DFT results

formula	symmetry	functional	result	measured
stannite Cu2CdSnSe4	I-42m	PBE	volumetric mass density 5.510 g/cm³; average nearest-neighbor distance 2.499 Å; cell parameter a 5.916 Å; c 11.61 Å; mean bond length between the Cd site and its 4 nearest neighbours 2.686 Å	density 5.75 g/cm³ (tetragonal, experimental density), a = 5.832 Å (tetragonal)
CuF	P63mc	PBEsol	volumetric mass density 6.177 g/cm³; average nearest-neighbor distance 1.904 Å; cell parameter a 2.753 Å; c 6.762 Å; mean bond length between the F site and its 4 nearest neighbours 2.103 Å	-
tetragonal Au<sub>2</sub>Ga<sub>3</sub>Al<sub>3</sub>	P-4m2	PBEsol	volumetric mass density 8.455 g/cm³; average nearest-neighbor distance 2.827 Å; cell parameter a 3.998 Å; c 8.406 Å; mean bond length between the Au site and its 12 nearest neighbours 2.876 Å	-
tetragonal PbZnSSe	P4/mmm	PBEsol	volumetric mass density 7.137 g/cm³; average nearest-neighbor distance 2.789 Å; cell parameter a 3.944 Å; c 5.736 Å; mean bond length between the Zn site and its 6 nearest neighbours 2.816 Å	-
hexagonal VGa<sub>2</sub>	P6<sub>4</sub>22	PBEsol	volumetric mass density 7.219 g/cm³; average nearest-neighbor distance 2.562 Å; cell parameter a 4.819 Å; c 6.532 Å; mean bond length between the Ga site and its 10 nearest neighbours 2.709 Å	-
hexagonal MoSSe	P-6m2	PBE+D3(BJ)	volumetric mass density 6.212 g/cm³; average nearest-neighbor distance 2.464 Å; cell parameter a 3.210 Å; mean bond length between the Mo site and its 6 nearest neighbours 2.464 Å	-
WVS3Se	P3m1	PBE+D3(BJ)	volumetric mass density 6.472 g/cm³; average nearest-neighbor distance 2.400 Å; cell parameter a 3.185 Å; c 11.97 Å; mean bond length between the W site and its 6 nearest neighbours 2.464 Å	-
orthorhombic WSi<sub>3</sub>O<sub>8</sub>	Cmmm	PBEsol	volumetric mass density 6.271 g/cm³; average nearest-neighbor distance 1.811 Å; cell parameter a 5.974 Å; b 6.137 Å; c 5.721 Å; mean bond length between the W site and its 6 nearest neighbours 1.976 Å	-